First-principles data

We ran DFT-PBEsol on a (10-10)-oriented surface of Rh2NiZn3 (space group P-3m1, no. 164) (10.8 Å slab) and found that its surface formation energy is 2.2 J/m^2. When CrB-type ZrSi is calculated with N12, the density of states within about 0.4 eV of the Fermi energy is 0.342 states/eV per atom. We ran DFT-PBEsol on a (0001)-oriented surface of Fe2Ga3 (space group P-3m1, no. 164) (9.8 Å slab) and found that its work function is 4.5 eV. We ran PET-OMat-S (machine-learned potential) on a substitutional magnesium impurity at the indium site (MgIn) in Ca2Zn2In (space group P4/mbm, no. 127) (1-in-6 replacement) and found that its energy of substitution is 0.5 eV. When Al substituting for Si in NiSi (space group Pmmn) (12.5% Al) is calculated with SCAN, the density of states within about 0.4 eV of the Fermi energy is 0.202 states/eV per atom. We ran r²SCAN+D3(BJ) on Sn4GeS4Se6 (space group Cm) and found that its lattice constant a is 22.90 Å, its lattice constant b is 3.717 Å, its lattice parameter c is 8.865 Å, its crystallographic density D_x is 5.208 g cm⁻³, its average nearest-neighbour interatomic distance is 2.580 Å and its interaxial angle β in the conventional cell is 103.8 °. When a slab cut parallel to the (10-10) plane of TiCu2 (≈7 Å thick, Cu → Ir substitution at the outermost Cu sites) is calculated with DFT (r2SCAN), the density of states within about 0.2 eV of the Fermi energy is 0.824 states/eV per atom. We ran DFT-PBEsol on the (010) surface of Y2IrNi (space group Amm2) (5.8 Å film) and found that its density of states within about 0.2 eV of the Fermi energy is 0.920 states/eV per atom. We ran MS-PBEl on a (0001)-oriented surface of ScPd2In2 (space group P-3m1, no. 164) (5.5 Å slab) (remark: doubtful) and found that its density of states within about 0.2 eV of the Fermi energy is 0.515 states/eV per atom. When GeSSe (space group Pccm, no. 49) is calculated with DFT (LDA), the average electron effective mass is 0.39 mₑ. We ran DFT (r2SCAN) on a substitutional lanthanum impurity at the yttrium site (LaY) (next to 8 Mg and 6 Y) in SrMg5Y4 (space group P4/mmm, no. 123) (1-in-16 replacement) and found that its lattice constant a is 3.880 Å, its lattice parameter c is 19.63 Å, its average nearest-neighbor distance at the 14-coordinate dopant site is 3.583 Å and its volumetric strain based on volume per atom is 0.614 %. When a neutral missing gallium atom (VGa) (10-fold site) in YGa3Al2 (space group P-3m1, no. 164) (relative to the pure elements, supercell of 36 atoms) is calculated with DFT (r2SCAN) (remark: doubtful), the ΔE_f is 1.5 eV. When a substitutional silicon impurity at the phosphorus site (SiP) in BaMg2P2 (space group I4/mmm, no. 139) (1-in-18 replacement) is calculated with DFT-PBEsol (remark: doubtful), the net spin magnetic moment per cell is 0.248 Bohr magnetons and the highest spin magnetic moment among all atomic sites is 0.051 Bohr magnetons. When a substitutional aluminum impurity at the gallium site (AlGa) (4-fold site) in SrRh2Ga2 (space group Cmme, no. 67) (1-in-12 replacement) is calculated with PET-OMat-S (machine-learned potential), the energy of substitution is -0.2 eV. When Zn substituting for Cu (site 2 of 5) in SrZrCu10 (space group Pmmm) (1 in 20) is calculated with DFT-PBEsol, the density of states within about 0.4 eV of the Fermi energy is 0.553 states/eV per atom. We ran DFT-PBEsol on CsHg2InTe4 (space group I222, no. 23) and found that its theoretical maximum bandgap in the neighbourhood of the Fermi energy is 1.272 eV and its theoretical gap between the highest occupied and lowest unoccupied levels is 1.272 eV.